DFT results

We ran r²SCAN+rVV10//rev-vdW-DF2 on CH2CH* dissociation into CH2* and CH* on Mo(111) (remark: not checked against measurements) and found that its reaction energy for separately adsorbed reactants and products is -0.23 eV. We ran rev-vdW-DF2 on the reaction cyclo[C(CH3)(O)CHCHCHCH]* → (MeCp)* + O* on Ru(0001) (remark: not checked against measurements) and found that its reaction energy for separately adsorbed reactants and products is -1.42 eV.